{"formula": "SrIr4B4", "sg": "P42/n", "case": "(130) surface", "xc": "DFT (r2SCAN)", "surface energy σ [J/m^2]": 1.5}
{"formula": "Ca₄ZrN₄", "sg": "P1̄", "xc": "diffusion Monte Carlo on cohesion (with LDA's fixed nodes)", "E_coh (DMC) [eV/atom]": 4.88}